Calculated properties

[MACE-MPA-0+D3(BJ) (machine-learned potential)] rhombohedral Sc2SeTe2 (space group R3m): volume = 27 Å³ per atom